{"formula": "K3Mg2VF9", "sg": "P-3m1", "xc": "r2SCAN+U", "computed smallest direct gap [eV]": 3.27}